Simulation summary

[PBE0-D3(BJ)/SMD//B3LYP-D4] hydrolytic cleavage of the B–N bond of the BN cluster B(NH₂)(OH)-NHB(NH₂)₂ in aqueous solution, model with 3 extra explicit waters, reacting associatively in pure water (remark: this method missed its lab check): activation free energy at 25 °C (largest rise from the reactants or any earlier minimum) = 73.4 kJ mol⁻¹, lg(k/s⁻¹) per bond from Eyring theory in pure H2O at 25 °C = -0.1
[r2SCAN-D4/SMD//B3LYP-D4] HF-induced splitting of ScF₂(H₂O)-NHSc(OH)₂(H₂O) (ScN model cluster) at its Sc–N bond under aqueous conditions, microsolvated by 3 extra waters, 1 mol/L etchant, metal binds the entering ligand first (remark: this method missed its lab check; the metal has fewer neighbors than in many solids, so may react far more easily than its film; the metal may hold too few waters; ωB97M-V's barriers on metals are below measured ones; forms with a further bridge, which can be much lower, were left out): activation free energy at 25 °C (largest rise from the reactants or any earlier minimum) = 41.9 kJ mol⁻¹, base-10 logarithm of the per-bond Eyring rate in s⁻¹ at 25 °C and an etchant concentration of 1 mol L⁻¹ = 5.5